{"formula": "NiIn₂AlO₆ (nickel indium aluminum oxide)", "sg": "R3", "xc": "CHGNet 0.3.0 (machine-learned potential)", "Hill shear modulus [GPa]": 52.46, "Young's modulus (Voigt–Reuss–Hill average) [GPa]": 136.1, "c11 [GPa]": 223.4, "c12 [GPa]": 104.8, "c13 [GPa]": 65.03, "c33 [GPa]": 135.6}
{"formula": "lithium disulfide", "sg": "P6₃/mmc", "case": "+4.5% equibiaxial strain in (0001), other strain components zero", "xc": "PBEsol", "remark": "doubtful", "directional harmonic mean hole mass ⟨1/mh*⟩⁻¹ [m0]": 0.810}